Calculated properties

Q: What does harmonic transition-state theory on optB88-vdW//rev-vdW-DF2 give for the reaction AlH2(EtCp)* → AlH2* + (EtCp)* on Al-terminated Ni2Al3(10-11) (remark: the same calculation in rev-vdW-DF2 missed its lab check on barriers)?
A: The log10(k<sub>rev</sub>/s⁻¹) at 300 °C, per site at unit coverages is 5.2 and the log10 of the reactive uptake coefficient per gas-surface collision at T = 300 °C is 0.0.

Q: What does rev-vdW-DF2 give for the band of the C-H stretch of CH3 bonded to O (the 2nd highest in wavenumber of 3 such; one mode per cell) at the reacting site before the step OMe* + H* → MeOH (earlier: MeOH dissociates at a bond to H) on bare iridium (111) substrate (in-plane cell area of 1.0 nm²)?
A: The mean internuclear distance r of the bonds taking part in the stretch is 1.117 angstrom.

Task: estimate the rev-vdW-DF2 result for Mo(N(CH<sub>3</sub>)<sub>2</sub>)4 on an Mo(321) slab with 7.2 C per nm² preadsorbed (in-plane cell area 1.67 nm²) (remark: the surface itself rearranges; an adsorbed state may be short-lived).
Answer: minimum Mo(ads)-Mo(surf) bond distance 2.56 angstrom, closest N(ads)–Mo(surf) contact 2.09 angstrom, longest Mo-N bond length in the adsorbate 2.31 angstrom and longest C-N bond length in the adsorbate 1.48 angstrom

Task: estimate the DD-PBE0 on HSE06 geometries result for a pair made of hydrogen in an interstitial position and a lanthanum atom occupying a zirconium lattice site in baddeleyite (zirconium dioxide) (charge +1, spin 1/2, about C1 symmetry, nucleus: O with 2 Zr at 2.06 to 2.13 Å, 1 O at 2.10 Å and 1 La at 2.35 Å, with the most spin) (remark: a lower, rearranged state exists).
Answer: isotropic hyperfine parameter a for ¹⁷O -54.1 MHz, axial component of the ¹⁷O hyperfine tensor, (A∥ − A<sub>iso</sub>)/2 -79.7 MHz, ¹⁷O quadrupole coupling constant -8.01 MHz and net unpaired spin inside the atomic Voronoi polyhedron 0.484 electrons

Q: What does optB88-vdW//rev-vdW-DF2 give for the reaction chd* → cyclo[CH2CHCHCHCHCH]* + H* on Rh(111) precovered with 11.9 H per nm² (1.01 nm² cell, chd: 1,3-cyclohexadiene) (remark: the same calculation in rev-vdW-DF2 missed its lab check on clean surfaces' barriers)?
A: The barrier height from the adsorbed reactant to the transition state is 0.58 eV.

Q: What does r2SCAN+rVV10 give for free-standing 2H-WS<sub>2</sub> monolayer with an adsorbed Ca atom (remark: depends on the cell's size; not checked against measurements)?
A: The binding energy of the free neutral atom to the sheet (positive if bound) is 1.32 eV.

Task: estimate the HISS result for a carbon atom occupying an oxygen lattice site in alpha-aluminum oxide (total magnetic moment 0 μB for q = +6 and 1 μB for q = +5, metastable configuration at q = +6) (remark: it has rearranged away from the named sites; one charge is never the lowest (negative U); the same atoms are lower as another defect; an unsure charge correction; such values missed their lab check).
Answer: Franck–Condon shift d<sub>FC</sub> in charge state +6, from the geometry of charge state +5 2.61 eV, Huang–Rhys factor in charge state +6, starting from the geometry of charge state +5 35, effective phonon frequency ħΩ for charge state +6 in the +6/+5 configuration coordinate diagram 70 meV, Franck–Condon shift d<sub>FC</sub> in charge state +5, from the geometry of charge state +6 2.64 eV, Huang–Rhys factor in charge state +5, starting from the geometry of charge state +6 32 and effective phonon frequency ħΩ for charge state +5 in the +6/+5 configuration coordinate diagram 78 meV

Q: What does HSE06 give for Al on Hf's site next to Si on Hf's site in monoclinic HfO2 (P21/c) (charge 0, spin 1/2, about C1 symmetry, nucleus: O with 4 Hf at 2.14 to 2.32 Å, 2.49 Å from the atom with the most spin) (remark: a lower, rearranged state exists)?
A: The PAW-sphere p spin population of the atom is 0.035 electrons.